Computed values

YScGaAl [F-43m]
functional: r2SCAN meta-GGA
intensity reflection coefficient at 450 nm: 59 %
intensity reflection coefficient at 550 nm: 60 %
intensity reflection coefficient at 633 nm: 59 %
intensity reflection coefficient at 650 nm: 59 %

Sc4Pd7Ge6 [Im-3m]
functional: r2SCAN meta-GGA
intensity reflection coefficient at 450 nm: 42 %
intensity reflection coefficient at 550 nm: 49 %
intensity reflection coefficient at 633 nm: 57 %
intensity reflection coefficient at 650 nm: 59 %

Cu₃Au₄Ga [Pmma]
functional: r2SCAN meta-GGA
intensity reflection coefficient at 450 nm: 52 %
intensity reflection coefficient at 550 nm: 63 %
intensity reflection coefficient at 633 nm: 77 %
intensity reflection coefficient at 650 nm: 80 %

TlCrBrCl₂ [P4/mmm]
functional: r2SCAN+U+rVV10
intensity reflection coefficient at 450 nm: 11 %
intensity reflection coefficient at 550 nm: 7 %
intensity reflection coefficient at 633 nm: 4 %
intensity reflection coefficient at 650 nm: 4 %

SrY2Pd3 [P4/mmm]
functional: r2SCAN meta-GGA
intensity reflection coefficient at 450 nm: 37 %
intensity reflection coefficient at 550 nm: 51 %
intensity reflection coefficient at 633 nm: 61 %
intensity reflection coefficient at 650 nm: 62 %

YNi₄CuSn₂ [R-3m]
functional: r2SCAN meta-GGA
intensity reflection coefficient at 450 nm: 50 %
intensity reflection coefficient at 550 nm: 58 %
intensity reflection coefficient at 633 nm: 57 %
intensity reflection coefficient at 650 nm: 58 %

SrSc(BO₃)₂ [R-3]
functional: r2SCAN meta-GGA
intensity reflection coefficient at 450 nm: 5 %
intensity reflection coefficient at 550 nm: 2 %
intensity reflection coefficient at 633 nm: 5 %
intensity reflection coefficient at 650 nm: 5 %

Y₅Si₂Bi₂ [Cmce]
functional: r2SCAN+rVV10
intensity reflection coefficient at 450 nm: 38 %
intensity reflection coefficient at 550 nm: 44 %
intensity reflection coefficient at 633 nm: 45 %
intensity reflection coefficient at 650 nm: 45 %

AgAu5Sb6 [C2/m]
functional: r2SCAN meta-GGA
intensity reflection coefficient at 450 nm: 78 %
intensity reflection coefficient at 550 nm: 74 %
intensity reflection coefficient at 633 nm: 79 %
intensity reflection coefficient at 650 nm: 80 %

BaSr₂Zn₂Si₂ [R-3m]
functional: r2SCAN+rVV10
intensity reflection coefficient at 450 nm: 42 %
intensity reflection coefficient at 550 nm: 46 %
intensity reflection coefficient at 633 nm: 41 %
intensity reflection coefficient at 650 nm: 41 %

CaAgGa₂Al [I-4m2]
functional: r2SCAN meta-GGA
intensity reflection coefficient at 450 nm: 55 %
intensity reflection coefficient at 550 nm: 51 %
intensity reflection coefficient at 633 nm: 50 %
intensity reflection coefficient at 650 nm: 49 %

Ni₄In₂N [I4/mmm]
functional: r2SCAN meta-GGA
intensity reflection coefficient at 450 nm: 45 %
intensity reflection coefficient at 550 nm: 41 %
intensity reflection coefficient at 633 nm: 49 %
intensity reflection coefficient at 650 nm: 51 %

Ta₇Nb₉ [Pm-3m]
functional: r2SCAN meta-GGA
intensity reflection coefficient at 450 nm: 50 %
intensity reflection coefficient at 550 nm: 45 %
intensity reflection coefficient at 633 nm: 49 %
intensity reflection coefficient at 650 nm: 53 %

Hf₂TaNbC₄ [P2/m]
functional: r2SCAN meta-GGA
intensity reflection coefficient at 450 nm: 34 %
intensity reflection coefficient at 550 nm: 26 %
intensity reflection coefficient at 633 nm: 29 %
intensity reflection coefficient at 650 nm: 31 %

TlCuTe [P-6m2]
functional: r2SCAN+rVV10
intensity reflection coefficient at 450 nm: 53 %
intensity reflection coefficient at 550 nm: 43 %
intensity reflection coefficient at 633 nm: 38 %
intensity reflection coefficient at 650 nm: 37 %

LaTaRu [P4/nmm]
functional: r2SCAN meta-GGA
intensity reflection coefficient at 450 nm: 50 %
intensity reflection coefficient at 550 nm: 54 %
intensity reflection coefficient at 633 nm: 53 %
intensity reflection coefficient at 650 nm: 53 %

Zr2Ni2Zn [P4/mbm]
functional: r2SCAN meta-GGA
intensity reflection coefficient at 450 nm: 50 %
intensity reflection coefficient at 550 nm: 54 %
intensity reflection coefficient at 633 nm: 54 %
intensity reflection coefficient at 650 nm: 55 %

Ca₃Ag₈Sn [R3m]
functional: r2SCAN meta-GGA
intensity reflection coefficient at 450 nm: 62 %
intensity reflection coefficient at 550 nm: 66 %
intensity reflection coefficient at 633 nm: 68 %
intensity reflection coefficient at 650 nm: 69 %

HfZrCTe [R3m]
functional: r2SCAN meta-GGA
intensity reflection coefficient at 450 nm: 37 %
intensity reflection coefficient at 550 nm: 41 %
intensity reflection coefficient at 633 nm: 44 %
intensity reflection coefficient at 650 nm: 45 %

LaNi₂Al [R-3m]
functional: r2SCAN meta-GGA
intensity reflection coefficient at 450 nm: 52 %
intensity reflection coefficient at 550 nm: 56 %
intensity reflection coefficient at 633 nm: 59 %
intensity reflection coefficient at 650 nm: 60 %

CrSnO₂ [R-3m]
functional: r2SCAN+U
intensity reflection coefficient at 450 nm: 50 %
intensity reflection coefficient at 550 nm: 64 %
intensity reflection coefficient at 633 nm: 68 %
intensity reflection coefficient at 650 nm: 68 %

La₂Sn [Pnma]
functional: r2SCAN meta-GGA
intensity reflection coefficient at 450 nm: 49 %
intensity reflection coefficient at 550 nm: 52 %
intensity reflection coefficient at 633 nm: 55 %
intensity reflection coefficient at 650 nm: 55 %

Mg₃Zn₂Ga₄ [C2/m]
functional: r2SCAN meta-GGA
intensity reflection coefficient at 450 nm: 75 %
intensity reflection coefficient at 550 nm: 74 %
intensity reflection coefficient at 633 nm: 71 %
intensity reflection coefficient at 650 nm: 70 %

Ba₂LaF₈ [Immm]
functional: r2SCAN meta-GGA
intensity reflection coefficient at 450 nm: 3 %
intensity reflection coefficient at 550 nm: 3 %
intensity reflection coefficient at 633 nm: 4 %
intensity reflection coefficient at 650 nm: 5 %

BaZr₄S₈ [R-3m]
functional: r2SCAN+rVV10
intensity reflection coefficient at 450 nm: 35 %
intensity reflection coefficient at 550 nm: 25 %
intensity reflection coefficient at 633 nm: 17 %
intensity reflection coefficient at 650 nm: 16 %

HfTiPd₁₄ [P4/mmm]
functional: r2SCAN meta-GGA
intensity reflection coefficient at 450 nm: 58 %
intensity reflection coefficient at 550 nm: 62 %
intensity reflection coefficient at 633 nm: 62 %
intensity reflection coefficient at 650 nm: 63 %

CrRuIr₂ [P4/mmm]
functional: r2SCAN meta-GGA
intensity reflection coefficient at 450 nm: 68 %
intensity reflection coefficient at 550 nm: 66 %
intensity reflection coefficient at 633 nm: 63 %
intensity reflection coefficient at 650 nm: 61 %

Ca₂Sc₂Si₂O [I4/mmm]
functional: r2SCAN meta-GGA
intensity reflection coefficient at 450 nm: 45 %
intensity reflection coefficient at 550 nm: 36 %
intensity reflection coefficient at 633 nm: 39 %
intensity reflection coefficient at 650 nm: 40 %

Ti3Nb3Pt2 [R32]
functional: r2SCAN meta-GGA
intensity reflection coefficient at 450 nm: 62 %
intensity reflection coefficient at 550 nm: 69 %
intensity reflection coefficient at 633 nm: 67 %
intensity reflection coefficient at 650 nm: 66 %

V₃Ru₂Rh [P4/mmm]
functional: r2SCAN meta-GGA
intensity reflection coefficient at 450 nm: 58 %
intensity reflection coefficient at 550 nm: 56 %
intensity reflection coefficient at 633 nm: 60 %
intensity reflection coefficient at 650 nm: 60 %

TiPtZn₂ [P2₁/m]
functional: r2SCAN meta-GGA
intensity reflection coefficient at 450 nm: 44 %
intensity reflection coefficient at 550 nm: 54 %
intensity reflection coefficient at 633 nm: 58 %
intensity reflection coefficient at 650 nm: 58 %

TiVSi₂As₂ [P4mm]
functional: r2SCAN meta-GGA
intensity reflection coefficient at 450 nm: 53 %
intensity reflection coefficient at 550 nm: 52 %
intensity reflection coefficient at 633 nm: 52 %
intensity reflection coefficient at 650 nm: 51 %